SiO2 on Si(001) under 1.5% biaxial tension, O atom (bonded to 2 Si at 1.60 to 1.62 Å with an angle of 149°; 4.3 Å from the defect's centre; 4.2 Å into the amorphous SiO2 from the interface) at interstitial H (charge -1; 5.3 Å into the amorphous SiO2 from the interface) in a stack | PBEsol ΔSCF on HSE06 geometries (remark: atoms' shifts narrowly missed their lab check; one small model of the interface) | oxygen 1s binding energy minus its average over the interior of the amorphous SiO2 lacking the defect -0.76 eV | initial-state component of the O 1s binding-energy shift, referenced to the average peak position inside the pristine a-SiO2 -0.61 eV | ΔBE(O 1s), final-state component, w.r.t. avg. BE inside defect-free a-SiO2 -0.15 eV
In-Ga-Zn oxide (amorphous, 10:1:1 metal atomic ratio), O atom (neighbours In at 2.11 Å (which has 4 O), In at 2.19 Å (6 O), In at 2.20 Å (5 O); 3.16 Å from the defect) at an O vacancy holding one H (charge -1; as H on metal; the missing O was bonded to 3 In; nearest metals In at 2.1 Å, In at 2.2 Å, In at 2.4 Å, Ga at 2.9 Å and In at 3.5 Å) | r²SCAN ΔSCF (remark: not checked against measurements; a learned potential made the glass; it may ionize in a larger cell; metals trap two of the electrons, and in HSE06 such forms are almost never as stable as charge +1; includes a lasting rearrangement of the glass; without the cell's charged background, about 0.2 eV higher per unit of positive charge) | O 1s XPS binding energy shift vs. the mean over O atoms in the defect-free film -0.49 eV
Mo(110) with half a monolayer of O adsorbed at three-fold hollows in a (2×1) pattern, O atom (in C5HF6O2; bonded to C, and to 3 Mo of the surface; one of 2 alike) of reacted hexafluoroacetylacetone (enol) (split into C5HF6O2 (on Mo) and H (on O)), adsorbate coverage of 0.89 per nm² | r²SCAN ΔSCF on r²SCAN+rVV10 geometries (remark: not checked against measurements; other products may be lower) | core-level O 1s binding-energy shift (relative to O bonded to C in gaseous Hhfac, after adding the adsorbate-free surface's work function) -1.73 eV | initial-state part of the O 1s shift (relative to O bonded to C in gaseous Hhfac, after adding the adsorbate-free surface's work function) 1.46 eV | final-state (screening) part of the O 1s shift (relative to O bonded to C in gaseous Hhfac, after adding the adsorbate-free surface's work function) -3.19 eV
amorphous InGaZnO4 (cooled at 270 K/ps), O atom (neighbours Ga at 1.91 Å (which has 4 O), Zn at 1.97 Å (4 O), Zn at 2.05 Å (5 O), In at 2.63 Å (6 O); 1.75 Å from the defect) at an O vacancy (charge +2; the missing O was bonded to 1 In, 1 Ga and 1 Zn; nearest metals Ga at 1.7 Å, Zn at 2.4 Å, In at 2.9 Å, Zn at 3.1 Å and In at 3.6 Å) | r²SCAN ΔSCF (remark: not checked against measurements; a learned potential made the glass; the structure isn't a minimum in HSE06; without the cell's charged background, about 0.2 eV higher per unit of positive charge) | O 1s XPS binding energy shift vs. the mean over O atoms in the defect-free film 0.49 eV
bilayer of a-Al2O3 on top of a-In3GaZn2O8, O atom (bonded to 2 Zn at 1.95 to 1.96 Å and 2 In at 2.10 to 2.31 Å; 1.7 Å into the amorphous In3GaZn2O8 from the interface) in a stack | r²SCAN ΔSCF on HSE06 geometries (remark: atoms' shifts narrowly missed their lab check; one small model of the interface) | core-level shift (CLS) of O 1s from its mean binding energy at interior sites of the amorphous In3GaZn2O8 0.58 eV
amorphous HfO2 and amorphous SiO2 between TiN(001) electrodes with 1.7 more O per nm², O atom (bonded to 2 Hf at 2.03 to 2.13 Å and 1 Ti at 2.08 Å; 2.8 Å from the defect's centre; 2.1 Å into the amorphous HfO2 from the electrode's outer plane) at an O vacancy (2.1 Å into the amorphous HfO2 from the electrode's outer plane) in a stack | LAK ΔSCF on r²SCAN geometries (remark: atoms' shifts narrowly missed their lab check; one small model of the interface; includes a wider rearrangement of the stack; atoms move off their sites) | O 1s BE shift vs. the same atom without the defect -0.05 eV
In-Ga-Zn oxide (amorphous, 2:1:1 metal atomic ratio), O atom (neighbours In at 2.05 Å (which has 4 O), Zn at 2.10 Å (5 O), In at 2.24 Å (6 O), In at 2.29 Å (6 O)), defect-free quenched configuration #3 | r²SCAN ΔSCF (remark: not checked against measurements; a learned potential made the glass) | O 1s XPS binding energy shift vs. the mean over O atoms in the defect-free film -0.14 eV
p(2×2) asymmetric-dimer reconstruction of clean Ge(100), O atom (bonded to C, and to Ge of the surface; accepting an H bond from O) of intact adsorbed acetylacetone (enol), adsorbate coverage of 0.78 per nm² | r²SCAN ΔSCF on r²SCAN+rVV10 geometries (remark: not checked against measurements) | shift in oxygen 1s binding energy from that of oxygen bonded to carbon in acetylacetone vapor -1.21 eV | initial-state part of the O 1s shift (relative to O bonded to C in gaseous Hacac) 0.98 eV | final-state (screening) part of the O 1s shift (relative to O bonded to C in gaseous Hacac) -2.19 eV